| formula | space group | system | functional | remark | electron capture cross section by direct multiphonon emission at 300 K for the defect in charge state +3 [cm²] | electron capture cross section by direct multiphonon emission at 150 K for the defect in charge state +3 [cm²] | electron capture cross section by direct multiphonon emission at 450 K for the defect in charge state +3 [cm²] | electron capture coefficient Cn at 300 K by direct multiphonon capture, initial charge state +3 [cm³/s] | apparent activation energy for thermally activated electron capture, from σn(T) near 300 K, capture at charge +3 [eV] |
|---|---|---|---|---|---|---|---|---|---|
| InGaZnO4 | P2/m, monoclinic | complex of the O vacancy and a Hf-for-In substitution, with its cations ordered, on the In site with 6 O neighbours at a mean 2.19 Å and the O site with 1 Ga + 3 In neighbours at a mean 2.15 Å, net spin 0 μB at charge +3 and 1 μB at charge +2 | HSE06 + one-dimensional multiphonon theory | one charge is never the lowest (negative U); the pair isn't bound at some charges; from an extrapolated curve; near or past the s-wave limit, so it only shows fast capture; such values missed their lab check badly, and real capture can be far faster | 8.6e-13 | 4.5e-13 | 1.1e-12 | 2e-05 | 0.02 |